DFT results

r2SCAN run on CuNiPd₂Ti₂Zn₂ [P-4m2, no. 115] finished: theoretical density = 8.448 g/cm^3, average nearest-neighbor distance = 2.602 Å, mean bond length between the Pd site and its 8 nearest neighbours = 2.617 Å
r2SCAN run on CaO₄Rb₂Sn [P2/m, no. 10] finished: theoretical density = 5.120 g/cm^3, average nearest-neighbor distance = 2.324 Å, a-axis length = 5.899 Å, lattice constant b = 3.369 Å, c-axis length = 6.723 Å, β (conventional cell) = 107.1 deg